Calculated properties

Crystal; Space group; Functional; Plasma frequency [eV]; Rms Fermi velocity [×10⁵ m/s]; Resistivity times mean free path [×10⁻¹⁶ Ω m²]; Lowest plasma frequency [eV]; Highest plasma frequency [eV]; Resistivity times mean free path along best axis [×10⁻¹⁶ Ω m²]
Pd3Ag; Imm2; r²SCAN; 5.00; 3.75; 9.18; 4.61; 5.65; 7.07